Computed values

Task: estimate the r2SCAN+rVV10 result for P42/mnm GeO2(110) on Pnma YCuS2(100).
Answer: work of separation per unit area 1.56 J/m^2, minimum atom–atom distance between film and substrate 2.25 Å and interface dipole 0.640 eV

Q: What does r2SCAN+rVV10 give for Cu3Au(110) (Pm-3m) grown on BaMg2P2(0001) (P-3m1)?
A: The minimum atom–atom distance between film and substrate is 2.32 Å and the interface dipole is 1.45 eV.

Q: What does r2SCAN+rVV10 give for BaMg2Sb2(10-11) (P-3m1) grown on La2O2S(01-11) (P-3m1)?
A: The work of separation per unit area is 0.707 J/m^2, the minimum atom–atom distance between film and substrate is 1.97 Å and the interface dipole is 0.488 eV.

Q: What does HSE06 + spin-orbit coupling give for Si/Si0.78125Ge0.21875 on Si0.6875Ge0.3125(001)?
A: The conduction band lineup (Si0.78125Ge0.21875 measured from Si) is 0.180 eV, the valence band lineup (Si measured from Si0.78125Ge0.21875) is -0.111 eV, the calculated bandgap of Si is 0.918 eV and the calculated bandgap of Si0.78125Ge0.21875 is 0.987 eV.

Q: What does r2SCAN+rVV10 give for InSe(0001) (P63/mmc) grown on SrSiO3(11-1) (C2/c), lattice match 2?
A: The work of separation per unit area is 0.258 J/m^2, the minimum atom–atom distance between film and substrate is 2.18 Å and the interface dipole is 0.594 eV.

Task: estimate the r2SCAN+rVV10 with HSE06 band edges result for the HfO2(110) (Fm-3m)/CaMgC2O6(21-34) (R-3) heterojunction, lattice match 2.
Answer: valence band lineup (HfO2 measured from CaMgC2O6) 1.61 eV and conduction band lineup (HfO2 measured from CaMgC2O6) -0.159 eV

Q: What does r2SCAN+rVV10 give for copper indium germanide (Cu6InGe) (#187)?
A: The shear modulus μ is 49 GPa and the Young's modulus E is 133 GPa.

Q: What does a dielectric-dependent hybrid + spin-orbit coupling give for SrGeO3/BiGaO3 (substrate: SrTiO3(001))?
A: The valence band lineup (SrGeO3 measured from BiGaO3) is -1.01 eV, the calculated bandgap of SrGeO3 is 2.21 eV and the calculated bandgap of BiGaO3 is 3.19 eV.